Simulation summary

rutile TiO2 supercell (16 formula units) with 1 Lu substituting for Ti and 1 F for O, lowest-energy config. found, zero-stress cell, s.g. Cm, ideal-rutile axes a ≤ b, monodomain, const. strain, 0 K / LDA (remark: the same calculation in r2SCAN+rVV10 missed its lab check; the rutile cell can't hold a distortion that may lower it; functionals disagree over twofold along one direction; the cell is polar, so this may be a frozen ferroelectric's response; undoped rutile TiO2 comes out much too soft) / avg. static dielectric constant κ: 410 / a-axis static dielectric constant: 323 / static relative permittivity along the b axis: 323 / zero-frequency relative permittivity for E ∥ c: 580
monoclinic (P21/c) HfO2 with K on 6.25% of the cation sites and compensating vacancies on 4.69% of the O sites, stress-free, one quasi-random Hf30K2O61 cell / HSE06 / ⟨ε^S⟩, static relative permittivity: 16.8 / smallest principal component of the clamped static dielectric tensor: 14.8 / median principal value of the static relative permittivity tensor, constant strain: 17.8 / highest principal static k value at fixed strain: 17.8
BaZrO3 perovskite (2 In_Zr + 1 O vacancy per 8 f.u.), energetically lowest arrangement found, zero-stress geometry, Pmm2, pseudocubic a ≤ b ≤ c, monodomain at 0 K, strain-clamped / LDA (remark: the same calculation in r2SCAN+rVV10 missed its lab check; the cell is polar, so this may be a frozen ferroelectric's response) / avg. static dielectric constant κ: 36.1 / a-axis static dielectric constant: 33.6 / static relative permittivity along the b axis: 41.3 / zero-frequency relative permittivity for E ∥ c: 33.4
polar orthorhombic (Pca21) HfO2 with C on 3.12% of the anion sites and compensating vacancies on 3.12% of the O sites, unstrained Hf32C2O60 supercell / HSE06 / ⟨ε^S⟩, static relative permittivity: 22.3 / low-frequency dielectric constant along [100], the long axis, at constant strain: 19.3 / strain-clamped static dielectric constant εbb: 23.9 / κ along the polar axis c (static, fixed strain): 23.7
HfO2:Ba (6.25 cat%) in the monoclinic P21/c phase with compensating V_O on 3.12% of sites, epitaxially strained to the (001) plane of the polar phase at -2% biaxial strain, in its own lowest-energy orientation, single Hf30Ba2O62 SQS / r2SCAN (remark: not checked against measurements; the monoclinic phase is strongly distorted) / ⟨ε^S⟩, static relative permittivity: 24.7 / out-of-plane static permittivity at fixed strain, long axis along the film normal and twofold axis in plane: 19.8 / tr(ε∞)/3: 4.49 / smallest principal component of the clamped static dielectric tensor: 16.2 / median principal value of the static relative permittivity tensor, constant strain: 20.1 / highest principal static k value at fixed strain: 37.9
m-phase HfO2 (P21/c) containing scandium at 3.12% and vanadium at 3.12% of all cations, no applied stress, one SQS realization with cell contents Hf30ScVO64 / LDA / ⟨ε^S⟩, static relative permittivity: 18.7 / smallest principal component of the clamped static dielectric tensor: 14.8 / median principal value of the static relative permittivity tensor, constant strain: 19.6 / highest principal static k value at fixed strain: 21.7
monoclinic (P21/c) ZrO2 with Sn on 6.25% of the cation sites, clamped to the polar phase's (001) plane at 0% biaxial strain, in its own lowest orientation, one quasi-random Zr30Sn2O64 cell / PBEsol (remark: not checked against measurements) / ⟨ε^S⟩, static relative permittivity: 20.5 / out-of-plane static permittivity at fixed strain, long axis along the film normal and twofold axis in plane: 16.9 / tr(ε∞)/3: 5.32 / smallest principal component of the clamped static dielectric tensor: 16.7 / median principal value of the static relative permittivity tensor, constant strain: 21.9 / highest principal static k value at fixed strain: 22.8